DFT results

Formula  Symmetry  Case  Method  Remark  Result
amorphous InGaZnO4 of low density (5.53 g/cm³)  -  O atom (bonded to 1 Ga and 2 Zn; 2.63 Å from the defect) at interstitial H (charge -1; as H on metal; nearest metals In at 1.9 Å, In at 2.0 Å, Zn at 2.2 Å, Ga at 3.2 Å and Zn at 3.3 Å)  DFT (r2SCAN)  not checked against measurements; a learned potential made the glass; usually not the lowest form at this charge; without the cell's charged background, about 0.2 eV higher per unit of positive charge; with the core hole its sign may differ  ΔE_B(O 1s, initial state) with respect to the pristine-film O average -0.38 eV; initial-state O 1s core-level binding energy shift relative to the same atom in the defect-free structure -0.09 eV
amorphous InGaZnO_x (In/Ga/Zn molar ratio 2/1/1)  -  H on metal at an O vacancy holding two H (charge +2)  HSE06 on r2SCAN geometries  such values missed their lab check, which had only other elements; a learned potential made the glass; some sites include a lasting rearrangement of the glass  arithmetic mean of the ²H C_Q magnitudes at 7 sites 0.053 MHz; minimum magnitude of the ²H quadrupolar coupling constant C_Q over 7 sites 0.028 MHz; magnitude of the ²H NQCC C_Q, highest of 7 sites 0.087 MHz; 1σ dispersion in the magnitude of C_Q (e²qQ/h) for ²H over 7 sites 0.025 MHz
hydroxylated α-cristobalite SiO₂(101) (single silanols, 4.9 OH/nm²)  -  gain peak (mostly the O-H stretch of OH bonded to Ru and Si) in the infrared difference spectrum (after less before, reacting groups only, field normal to the surface, 20 cm-1 line width) of the step O-H* + RuCp2 → O-Ru(C5H5)* + CpH, cell covering 1.6 square nanometres  r2SCAN+rVV10  such values missed their lab check in r2SCAN+rVV10; the product may have lower forms  ν̃_harm 3790 cm-1
orthorhombic Rh₂Si  Pnma  stoichiometric composition  PBEsol + transition-state theory with r2SCAN vibrations  the same calculation in r2SCAN missed its lab check on diffusion in compounds; a lower path may exist  local Arrhenius slope at 300 °C, as an activation energy, of the net-transport (not tracer) diffusivity of Rh in the b direction 2.56 eV; log10 of the mass-transport (non-tracer) diffusion coefficient of Rh along the b axis in cm²/s at 100 °C -36.0; log10 of the mass-transport (non-tracer) diffusion coefficient of Rh along the b axis in cm²/s at 300 °C -24.0; log10 of the mass-transport (non-tracer) diffusion coefficient of Rh along the b axis in cm²/s at 400 °C -20.6
gas-phase reaction BCl3(AsH3) → BCl3 + AsH3  -  -  r2SCAN-D4//PBE0-D3(BJ)  this method missed its lab check  BDE at 298 K -5.0 kJ mol⁻¹
oxygen vacancy (V_O) in amorphous indium gallium zinc oxide with In:Ga:Zn = 1:3:2  -  structure 1, 168 atoms per cell  DD-PBE0 + transition-state theory with r2SCAN prefactors  a learned potential made the glass; not checked against measurements; corrected for the glass's own relaxation  log₁₀(D / cm² s⁻¹) at 100 °C for E_F = E_CBM, including trapping at q = 0 -32.3; log₁₀(D / cm² s⁻¹) at 200 °C for E_F = E_CBM, including trapping at q = 0 -25.7; log₁₀(D / cm² s⁻¹) at 300 °C for E_F = E_CBM, including trapping at q = 0 -21.4; log₁₀(D / cm² s⁻¹) at 400 °C for E_F = E_CBM, including trapping at q = 0 -18.3
acid–base equilibrium [In(C₂H₃O₂)(H₂O)₅]²⁺ ⇌ H⁺ + [In(C₂H₃O₂)(OH)(H₂O)₄]⁺ in aqueous medium  -  ligand, in any protonation state: acetate  ωB97M-V/SMD//B3LYP-D4 with no outer waters and a literature proton hydration energy  this method missed its lab check; the method's mean absolute error on like measurements is 4.1 log units  dissociation constant (pKa, 25 °C) 0.1; Δ_rG° at 25 °C 0.4 kJ mol⁻¹
gas-phase reaction CH2CHCHCCCH2 → CH2CHCCCCH + H2  -  -  r2SCAN-D4//PBE0-D3(BJ)  the same calculation in ωB97M-V missed its lab check on main-group barriers  Eyring activation enthalpy at 298 K (single step) 328.0 kJ mol⁻¹
the reaction NiCl* → Ni* + Cl* on Al/Ni-terminated NiAl(110) precovered with 7.5 Al(CH3) per nm²  -  0.94 nm² cell  RPBE//rev-vdW-DF2  the barrier may be too high, as the path starts above the reactants' lowest state; the layer rearranges into a higher form than its reference, and a lower one may exist; a reactant or product has no intact minimum  E_TS(covered) − E_TS(clean), both relative to the gas phase 0.62 eV
single Ti adatom on the W(110) surface  -  -  r2SCAN+rVV10  -  d_min(adatom–W) at the lowest-energy adsorption site 2.57 Å; perpendicular height over the clean surface's highest atom, in the most favorable site 1.99 Å; Bader charge at the most stable site 0.84 e; magnitude of the Hirshfeld atomic spin population N↑ − N↓ of the adatom at the minimum-energy site 1.22 Bohr magnetons
gaseous Ru(C2H4)(CO)4  -  name: tetracarbonyl(ethylene)ruthenium  ωB97M-V//ωB97X-D3(BJ)  not checked against measurements  vertical ionization energy 8.26 eV; adiabatic ionization energy (AIE) 7.37 eV; EA_ad 0.44 eV; vertical detachment energy (VDE) of the anion 1.58 eV
Si_Zn defect near the interface between amorphous HfO₂ and the amorphous InGaZn₄O₇ beneath it  -  within non-crystalline InGaZn₄O₇, 2.3 Å from interface no. 1  HISS  one site in one model; shallow levels aren't counted  Fermi-level-independent charge state in the band gap of amorphous InGaZn₄O₇ 2 e